First-principles data

tetragonal AgAl₅Te₈ (silver aluminum telluride) (P4̄2m)
functional: r2SCAN+rVV10
volume per atom: 31.1 Å³/atom